(1 1 0) Co3Cu surface (P4/mmm), 3.5 Å thin film by PBEsol+SOC -> DOS within ~0.2 eV of EF 1.081 states/eV per atom, maximum atom-resolved spin moment 1.754 μ_B, maximum magnitude of the site-projected orbital moment 0.098 μ_B
Rh2Cu2Zn3 (R-3m), (0001) surface, 6.0 Å film by HSE06 -> DOS within ~0.2 eV of EF 0.545 states/eV per atom
(1 1 0) SrLaCoH6 surface (F-43m), 7.7 Å thin film by HSE06 -> DOS within ~0.2 eV of EF 0.097 states/eV per atom, spin polarisation of the electronic states near the Fermi level 100 %, maximum atom-resolved spin moment 1.399 μ_B
(1 1 0) MnCo2Al3 surface (P4/mmm), 8.0 Å thin film by LDA -> DOS within ~0.2 eV of EF 0.675 states/eV per atom, spin polarisation of the electronic states near the Fermi level -12.86 %, maximum atom-resolved spin moment 2.826 μ_B
Zn2Ga3Al3 (Immm) by optB88-vdW (remark: doubtful) -> DOS within ~0.2 eV of EF 0.323 states/eV per atom
Ca2N2I (C2/c) by r2SCAN -> DOS within ~0.2 eV of EF 0.408 states/eV per atom
Ti4IrCu, slab cut parallel to the (110) plane, ca. 8 Å thick by PBEsol -> DOS within ~0.2 eV of EF 1.111 states/eV per atom
(0 0 1) ZrPdIn2 surface (Cmcm), 3.5 Å thin film by PBEsol -> DOS within ~0.2 eV of EF 1.666 states/eV per atom
Mg5Cu, slab cut parallel to the (10-10) plane, ~9 Å thick ({11-20} of the parent hexagonal lattice), outermost Mg replaced by In by PBEsol+D3(BJ) -> DOS within ~0.2 eV of EF 0.431 states/eV per atom
(1 0 0) Fe3Ir surface (Pmmn), 6.0 Å thin film by HISS (remark: doubtful) -> DOS within ~0.2 eV of EF 0.317 states/eV per atom
Nb3WMo2, slab cut parallel to the (010) plane, film thickness ca. 8 Å, Miller indices {100} in the underlying tetragonal lattice, Re substitution at the outermost Mo positions by SOGGA -> DOS within ~0.2 eV of EF 1.094 states/eV per atom
(10-10) Y3PtPd2In3 surface (P-62m), 19.7 Å thin film by r2SCAN+SOC (remark: doubtful) -> DOS within ~0.2 eV of EF 0.686 states/eV per atom
(1 0 1) RuNi2Al3 surface (P4/mmm), 8.4 Å thin film by BLYP -> DOS within ~0.2 eV of EF 0.554 states/eV per atom
CaLa, (110) film, about 10 Å thick ({100} on the underlying cubic axes) by r2SCAN -> DOS within ~0.2 eV of EF 1.404 states/eV per atom
Y2PtTe, slab cut parallel to the (11-20) plane, about 12 Å thick, orientation given in the ordered crystal's axes, with palladium in place of the outermost platinum by r2SCAN (remark: doubtful: the average over energy may be far from the value at the Fermi level itself, and can even change the other way) -> DOS within ~0.2 eV of EF 0.337 states/eV per atom
(11-20) Ba2NiCu surface (R3m), 8.6 Å thin film by LDA -> DOS within ~0.2 eV of EF 0.855 states/eV per atom